Computed values

According to r2SCAN+rVV10, the etch step (*O)3Si(OSi(CH3)3) + HF(g) + H2O(g) → (*O)2SiF(OSi(CH3)3) + *OH + H2O(g) (HF breaking the Si-O back bond, with H2O as the proton's relay) on trimethylsilylated amorphous SiO2 (2.1 OSi(CH3)3 nm⁻², 2.1 OH nm⁻²) (at the Si that starts bonded to O at 1.59, O at 1.61, O at 1.65 and O at 1.65 Å, whose 1.61 Å bond breaks, 1.45 nm² cell) (remark: one patch of a glass that a learned potential made; one site of one small amorphous model) has an E_HOMO − E_vac of the slab before reaction of -7.00 eV, an E_LUMO (slab, before reaction, vs. vacuum) of -1.40 eV, a top of the slab's occupied states relative to vacuum at the end of the step, with any evolved gas removed of -7.06 eV and an E_LUMO of the reacted slab (E_vac = 0, any gas product removed) of -1.31 eV.
According to r2SCAN+rVV10, the etch step (*Si)2(*SiF)Si• + SF4(g) → (*Si)2(*SiF)SiF + SF3(g) (the dangling bond taking F from SF4) on Si(100)(2×1) with two F atoms per dimer (one on each Si) (1.18 nm² cell) (remark: its k-points omit Γ, so the gap may be too wide) has an E_HOMO − E_vac of the slab before reaction of -6.46 eV and an E_LUMO (slab, before reaction, vs. vacuum) of -5.38 eV.